First-principles data

compound	space group	system	experiment	method	remark	result
Cd₂HgMgTe₄(102) slab	I4̄2m	-	-	r²SCAN	-	ionization potential (IP) 5.55 eV
Ir₃Si₅	P2₁/c	-	-	r²SCAN	-	bulk modulus 203 GPa
Nb₄PdCo₂Te₁₂(201̄) slab	C2/m	ISPIN = 1	-	r2SCAN+rVV10	-	surface energy per unit area 0.19 J/m^2
Ag3VO4	I-42m	-	-	HSE	-	ΔH_f -1.15 eV atom⁻¹
KPrMo2O8	C2/c	-	-	HSE	-	calculated density 4.68 g/cm3; formation energy with respect to competing phases 7 meV per atom
ZrCa₄N₄	P1̄	-	-	r2SCAN+rVV10	-	atomic volume 16.8 Å3/atom
Cd₁₁PtC₁₂N₂₄	C2/m	ISPIN = 1	-	B3LYP	-	ΔH_f 0.12 eV atom⁻¹
AlGaP₂	R3m	-	-	r2SCAN+rVV10	-	magnetization M 0.00 μB per atom
cubic spinel Ga₂ZnO₄	-	-	-	evGW0 from r2SCAN	-	minimum direct band gap (evGW0) 5.54 eV
ScCuBaTe₃(010) slab	Cmcm	-	-	r2SCAN+rVV10	-	surface energy per unit area 0.64 J/m^2
Al₁₀MgO₁₆	R3m	-	-	r²SCAN	-	calculated density 3.65 g/cm3; formation energy with respect to competing phases 30 meV per atom; E_coh 6.34 eV atom⁻¹
Cs₂GeTe₄	Pnma	-	-	r2SCAN+rVV10	-	ΔH_f -0.73 eV atom⁻¹
CoFe₆	R3̄m	-	-	r2SCAN+rVV10	-	atomic volume 11.4 Å3/atom
Ca2PtO4	Pbam	(121) surface	-	r²SCAN	may be polar	surface energy per unit area 1.61 J/m^2
Y₈C₃O₂	C2/m	-	-	DFT-LDA	-	modulus of rigidity (G) 56 GPa; Young modulus 140 GPa
Ga₂Ca₅N₄	Cmce	-	Ga2Ca5N4 (phase not stated): density = 3.42 g/cm³ (orthorhombic, X-ray density)	GGA-PBEsol	-	calculated density 3.50 g/cm3; formation energy with respect to competing phases -19 meV per atom; DOS(E_F) 0.20 per eV per atom